Calculated properties

Q: What does MACE-MPA-0 (machine-learned potential) give for CrAl3 (I4/mmm) (+2% uniaxial strain along [001]) (remark: not the ground state)?
A: The strain energy per atom is 2.297 meV per atom and the uniaxial normal stress (compression negative) is 2.550 GPa.

Q: What does PET-OMAD-S (machine-learned potential) give for Ba2Au2Zn (C2/m) (+1.6% biaxial strain in the (001) plane)?
A: The strain energy per atom is 2.482 meV per atom and the mean biaxial stress (tension positive) is 0.835 GPa.

Task: estimate the rev-vdW-DF2 result for PtSn2Te6 (P-3m1, #164) (biaxial ε∥ = -3.6%, (10-10) plane) (remark: doubtful).
Answer: strain energy per atom 17.05 meV per atom

Q: What does MEAM (force field) give for CoCr8 (I4/mmm, #139) (biaxial ε∥ = +3%, (001) plane)?
A: The strain energy per atom is 20.12 meV per atom and the mean biaxial stress (tension positive) is 8.563 GPa.

Task: estimate the CHGNet 0.3.0 (machine-learned potential) result for Br3Np (P6_3/m, #176) (biaxial ε∥ = +1.6%, (0001) plane) (remark: doubtful: it relaxed to a cell whose proportions differ from the given one's by over 8%).
Answer: strain energy per atom 0.651 meV per atom and mean biaxial stress (tension positive) 0.176 GPa

Task: estimate the PET-OMAD-S (machine-learned potential) result for C14 YOs2 (P63/mmc) (+2.4% biaxial strain in the (0001) plane).
Answer: strain energy per atom 14.52 meV per atom and mean biaxial stress (tension positive) 5.430 GPa

Q: What does SevenNet-0 (machine-learned potential) give for HfO2 (Pbcn, #60) (+1.5% [001] uniaxial strain, lateral dimensions fixed)?
A: The strain energy per atom is 2.548 meV per atom and the uniaxial normal stress (compression negative) is 4.359 GPa.

Q: What does r2SCAN meta-GGA give for CsSbTe2 (R3m) (+3.6% shear strain between [0001] and [11-20])?
A: The strain energy per atom is 2.676 meV per atom and the tangential stress is 0.587 GPa.

Task: estimate the HSE06 hybrid DFT result for Si2W3 (P4/mbm, #127) (biaxial ε∥ = -2%, (001) plane) (remark: doubtful).
Answer: strain energy per atom 14.20 meV per atom

Q: What does PET-OMAD-S+D3(BJ) (machine-learned potential) give for C9H5N (P-1, #2) (biaxial ε∥ = +0.75%, (001) plane)?
A: The strain energy per atom is 0.040 meV per atom and the mean biaxial stress (tension positive) is 0.074 GPa.

Task: estimate the MACE-MPA-0 (machine-learned potential) result for AlGaS4Zn (I-4, #82) (biaxial ε∥ = +2.4%, (001) plane).
Answer: strain energy per atom 4.103 meV per atom and mean biaxial stress (tension positive) 1.238 GPa

Task: estimate the SevenNet-l3i5 (machine-learned potential) result for CsTe5TiU (Pmma, #51) (biaxial ε∥ = +2.4%, (001) plane).
Answer: strain energy per atom 4.020 meV per atom and mean biaxial stress (tension positive) 0.730 GPa

Q: What does PET-OMat-S (machine-learned potential) give for ZrMnPt2 (Pmmm) (-1% biaxial strain in the (001) plane) (remark: not the ground state)?
A: The strain energy per atom is 1.728 meV per atom and the mean biaxial stress (tension positive) is -1.705 GPa.

Q: What does DFT-LDA give for InN ([1-100], [11-20] shear strain component = +3.38%)?
A: The strain energy per atom is 2.718 meV per atom and the tangential stress is 1.709 GPa.

Task: estimate the CHGNet 0.3.0 (machine-learned potential) result for Cd2GaLiS4 (I-4, #82) (biaxial ε∥ = +4.5%, (001) plane).
Answer: strain energy per atom 7.749 meV per atom and mean biaxial stress (tension positive) 1.168 GPa

Q: What does SevenNet-l3i5 (machine-learned potential) give for TiPdGe (P-62m) (+1.6% uniaxial strain along [0001])?
A: The strain energy per atom is 0.728 meV per atom and the uniaxial normal stress (compression negative) is 0.971 GPa.